## Co17VO24 (P-3m1)
a learned potential, quasi-harmonic to first order, on a structure that the potential relaxed and DFT didn't results
thermal expansion along c at 300 K by a learned potential: 3.1 10⁻⁶/K